First-principles data

| compound | symmetry | system | theory | remark | result |
|---|---|---|---|---|---|
| HfNb$_6$Mo$_2$ | - | film with its surfaces parallel to the (001) planes, thickness ≈ 9 Å, indices referred to the ordered cell | HSE06 | - | calculated E$_g$ 0.00 eV |
| Zn2PBr | I-42d | - | HSE06 | - | volume 24.0 A^3/atom |
| ilmenite NiTiO3 | R-3 | P substituting for Ti, 1 in 8 | r2SCAN+rVV10 | not the ground state | net magnetic moment of the simulation cell (spin only) 15 μB; maximum site-projected spin moment 1.639 μB |
| ScAuGa (11-20) | P6$_3$/mmc | slab thickness = 8.8 Å | mBEEF | - | calculated E$_g$ 0.00 eV |
| monoclinic AlNbO$_4$ | - | Cd at the Nb position, doped with 25% cadmium | OFR2 | - | net magnetic moment of the simulation cell (spin only) 3 μB; maximum site-projected spin moment 0.930 μB |
| Sr$_3$ZnIn (001) | Cmcm | slab thickness = 11.3 Å | HSE06 | - | work function φ 2.89 eV |
| In$_3$NAsSb (010) | Cm | slab thickness = 8.2 Å | PBEsol | - | CBM depth below vacuum 4.25 eV |
| La$_3$GeS$_2$ | P-3m1 | Bi at the Ge position, site fraction 1/4 | AM05 | - | average DOS within approximately ±0.4 eV of the Fermi level 0.530 states/eV per atom |
| Sr$_4$BiBr$_5$ (010) | C2/m | slab thickness = 9.2 Å | PBEsol | - | surface energy γ 0.38 J/m^2 |
| PdAl$_3$ | Pnma | Sn at the Al position (9-fold site), site fraction 1/24 | r2SCAN | - | lattice parameter a 6.654 angstrom; length of lattice vector b 7.852 angstrom; lattice parameter c 5.038 angstrom; average distance from the dopant site to its 9 nearest neighbors 2.867 angstrom; volume change per atom 1.481 % |
| Ba2SrInO | P4/mmm | neutral In vacancy, 40-atom cell | HSE06 | - | average DOS within approximately ±0.4 eV of the Fermi level 0.458 states/eV per atom |
| Ce$_2$CuO$_4$ | I4/mmm | - | PBEsol | - | volume 12.9 A^3/atom |
| CaPd$_2$Sn | P6$_3$/mmc | - | vdW-DF-C09 | - | average DOS within approximately ±0.2 eV of the Fermi level 0.560 states/eV per atom |
| CoPtNi$_2$ (100) | I-4m2 | slab thickness = 7.2 Å | PBEsol | - | surface energy γ 2.61 J/m^2 |
| SrCuSi$_3$ | I4mm | - | PBEsol | - | average DOS within approximately ±0.4 eV of the Fermi level 0.227 states/eV per atom |
| perovskite YTiO$_3$ | - | Mg at the Y position, site fraction 1/8 | r2SCAN | - | substitution energy 1.96 eV |